Simulation summary

[r²SCAN+rVV10] clean TiN(100), reaction RuO4 → RuO3* + O* at a full inhibitor layer of benzotriazole (bound by benzotriazole → C6H4N3* + ½ H2; 5.0 per nm²), less one molecule per cell,, 1.78 nm² cell: reacting Ru-O distance at the transition state = 3.93 Å, reacting Ru-Ti distance at the transition state = 3.43 Å, reacting O-Ti distance at the transition state = 1.72 Å
[r²SCAN+rVV10] a-HfO2 with a surface OH coverage of 6.7 per nm², reaction Ru(tmm)(CO)3 → Ru(tmm)(CO)2* + CO (Ru(tmm)(CO)3 = tricarbonyl(trimethylenemethane)ruthenium) at a full inhibitor layer of (dimethylamino)trimethylsilane (bound by SiMe3(NMe2) + H* → SiC3H9* + C2H7N; 2.5 per nm²), less one molecule per cell,, 1.19 nm² cell (remark: an unconfirmed saddle; one patch of a glass that a learned potential made): reacting Ru-O distance at the transition state = 2.62 Å, reacting Ru-C distance at the transition state = 2.58 Å
[r²SCAN+rVV10] a-TiO2 with a surface OH coverage of 4.1 per nm², reaction Ru(tmm)(CO)3 → Ru(tmm)(CO)2* + CO (Ru(tmm)(CO)3 = tricarbonyl(trimethylenemethane)ruthenium) at a full inhibitor layer of acetylacetone (enol) (bound by Hacac + OH* → C5H7O2* + H2O; 2.0 per nm²), 1.46 nm² cell (remark: an unconfirmed saddle; one patch of a glass that a learned potential made): reacting Ru-O distance at the transition state = 2.66 Å, reacting Ru-C distance at the transition state = 2.77 Å
[r²SCAN+rVV10] bare Ru(0001), reaction [C6H15O3Si]* + Ru(dmbd)(CO)3 → [C6H15O3Si]Ru(dmbd)(CO)2* + CO (Ru(dmbd)(CO)3 = tricarbonyl(2,3-dimethylbutadiene)ruthenium) at a full inhibitor layer of trimethoxy(propyl)silane (bound by Si(nPr)(OMe)3 → SiC6H15O3* + ½ H2; 1.9 per nm²), 1.57 nm² cell: reacting Ru-O distance at the transition state = 2.97 Å, reacting Ru-C distance at the transition state = 3.02 Å